Relaxed structures from a DFT study of one impact of a neutral 25 eV Ar atom on initially bare TiN(100), after adding 8.4 O per nm²; incident along the normal, aimed at a point 0.1 Å from the highest Ti atom, on a line that passes 0.10 Å from Ti at the top and 1.90 Å from O 0.2 Å above the top

They can include metastable forms, forms that only their symmetry keeps from distorting, and reference structures, such as a clean host or a free molecule. Many lattices were held, and may come from another functional. Learned potentials proposed many of the starting structures, and made any amorphous part.

A slab after an impact (64 N, 12 O and 64 Ti atoms), relaxed in r2SCAN with the first 32 atoms held:
140
Lattice="8.4487 8.4487 0 -8.4487 8.4487 0 0 0 22.4" pbc="T T F"
N 0 0 2
N -2.112 2.112 2
Ti 0 2.112 2
N 2.112 2.112 2
N -4.224 4.224 2
Ti -2.112 4.224 2
N 0 4.224 2
Ti 2.112 4.224 2
N 4.224 4.224 2
N -6.336 6.336 2
Ti -4.224 6.336 2
N -2.112 6.336 2
Ti 0 6.336 2
N 2.112 6.336 2
Ti 4.224 6.336 2
N 6.336 6.336 2
Ti -6.336 8.449 2
N -4.224 8.449 2
Ti -2.112 8.449 2
N 0 8.449 2
Ti 2.112 8.449 2
N 4.224 8.449 2
Ti 6.336 8.449 2
Ti -4.224 10.561 2
N -2.112 10.561 2
Ti 0 10.561 2
N 2.112 10.561 2
Ti 4.224 10.561 2
Ti -2.112 12.673 2
N 0 12.673 2
Ti 2.112 12.673 2
Ti 0 14.785 2
N 0 2.116 4.035
N -2.113 4.224 4.032
N 2.118 4.224 4.041
N -4.219 6.336 4.039
N -0.002 6.335 4.032
N 4.227 6.332 4.05
N 2.113 8.449 4.044
N -6.331 8.452 4.03
N -2.113 8.455 4.046
N 6.332 8.451 4.041
N -4.219 10.566 4.024
N -0.003 10.564 4.044
N 4.226 10.562 4.035
N -2.116 12.67 4.029
N 2.113 12.67 4.039
N -0.006 14.781 4.029
Ti -4.218 4.218 4.066
Ti 0 4.223 4.061
Ti -6.327 6.33 4.111
Ti -2.119 6.342 4.061
Ti 2.125 6.333 4.101
Ti 6.323 6.33 4.061
Ti 4.23 8.445 4.06
Ti -4.212 8.457 4.06
Ti -0.007 8.457 4.1
Ti 8.439 8.453 4.111
Ti -6.32 10.569 4.058
Ti -2.121 10.565 4.064
Ti 2.117 10.565 4.058
Ti 6.326 10.564 4.065
Ti -4.215 12.671 4.066
Ti -0.012 12.664 4.059
N 0 4.22 6.143
N -2.114 6.334 6.141
N -4.22 8.477 6.148
N -6.313 10.569 6.15
N -2.119 14.765 6.15
N 0.003 0.003 6.216
N -2.114 2.129 6.198
Ti 0.008 2.193 6.218
N -4.211 4.22 6.196
N -6.336 6.337 6.216
Ti -4.14 6.347 6.221
Ti -0.085 6.254 6.188
N 2.115 6.323 6.219
Ti -6.247 8.537 6.19
N -0.011 8.455 6.222
N 4.227 8.471 6.15
Ti 6.259 8.458 6.243
N -2.125 10.581 6.173
N 2.13 10.565 6.15
Ti 2.121 12.595 6.242
N -4.208 12.656 6.173
N -0.016 12.663 6.152
Ti -0.091 14.699 6.185
Ti 2.126 4.142 6.277
Ti -2.104 4.232 6.306
Ti 4.303 6.334 6.27
Ti -2.193 8.462 6.278
Ti 2.19 8.531 6.281
Ti -0.009 10.639 6.27
Ti -4.216 10.567 6.43
Ti 4.228 10.561 6.375
Ti -2.119 12.667 6.424
Ti 2.105 14.787 8.138
Ti 0.001 16.891 8.138
Ti 2.102 6.381 8.171
N 1.952 8.291 8.151
Ti 0.045 8.437 8.173
N 6.43 8.538 8.23
N 2.205 12.763 8.229
N 0.09 14.871 8.249
N -0.042 2.036 8.266
N -2.159 4.18 8.254
N 2.157 4.29 8.25
N -4.304 6.297 8.268
N 4.115 6.307 8.266
N 0.057 6.389 8.275
N -6.419 8.37 8.254
N -2.047 8.492 8.252
N -0.032 10.454 8.264
N -4.168 10.616 8.338
N 4.317 10.652 8.299
N -2.17 12.617 8.333
Ti -2.041 2.124 8.624
Ti -4.212 4.295 8.623
Ti 4.188 4.272 8.816
Ti -2.065 10.525 8.816
Ti 1.075 3.174 9.371
Ti -1.051 5.285 9.372
Ti -3.163 7.413 9.374
Ti 5.204 7.492 9.356
Ti -5.306 9.481 9.392
Ti 1.155 11.54 9.356
Ti -1.028 13.755 9.377
Ti 4.029 10.366 10.162
O 6.408 6.492 10.29
O 6.019 10.492 10.309
O 4.155 12.355 10.309
O 0.16 12.746 10.292
O 1.995 1.996 10.387
O 0.016 4.23 10.377
O 4.072 4.362 10.439
O -2.107 6.35 10.379
O -4.342 8.332 10.387
O 4.184 8.511 10.399
O -1.977 10.407 10.438
O 2.173 10.517 10.398
